Calculated properties

Compound, Symmetry, Case, Theory, Remark, Three-axis average of the transverse orbital MR at a field-mean free path product of 100 T nm [%], Three-axis average of the transverse orbital MR at a field-mean free path product of 1000 T nm [%], Three-axis-averaged longitudinal orbital magnetoresistance at Bλ = 100 T·nm [%], Three-axis-averaged longitudinal orbital magnetoresistance at Bλ = 1000 T·nm [%]
Cu2Sr2O5, "Pbam, No. 55", "geometry optimized at the r²SCAN level, axis convention c < a < b", r²SCAN + Boltzmann transport with a constant mean free path, "not checked against measurements; it has a gap, or nearly one, in some functional, so may be no metal", 1.2, 50, 0.38, 8.8